Relaxed structures from a DFT study of the gas-phase protolysis TiF4 + CH3SH → Ti(CH3S)F3 + HF

They can include metastable forms and fragments. Learned potentials proposed many of the starting structures.

A free molecule (1 C, 3 F, 3 H, 1 S and 1 Ti atoms, singlet), relaxed in ωB97X-D3(BJ):
9
pbc="F F F"
Ti 0.721 -0.216 1.218
C -0.647 0.277 -1.309
H -1.225 -0.231 -0.519
H -1.176 1.202 -1.57
H -0.604 -0.393 -2.177
S 1.051 0.692 -0.797
F 0.282 -1.906 1.025
F 2.207 -0.039 2.115
F -0.608 0.614 2.014

The reactants' complex (1 C, 4 F, 4 H, 1 S and 1 Ti atoms, singlet), relaxed in ωB97X-D3(BJ):
11
pbc="F F F"
Ti 0.093 -0.669 1.59
F 1.201 0.399 2.449
F -0.408 -1.709 2.912
F -1.469 0.018 1.137
F 0.744 -1.879 0.48
C -0.186 0.329 -1.786
H 0.161 -0.676 -2.06
H -0.125 0.986 -2.664
H -1.216 0.27 -1.413
S 0.928 0.903 -0.489
H 0.277 2.03 -0.157
